Calculations on ZnCd3Te4 (Pm-3m) with r2SCAN (remark: doubtful: the cell and its end members may not have kept one structure) yield an energy of mixing from CdTe and ZnTe in the Fm-3m structure of 24.23 meV/atom.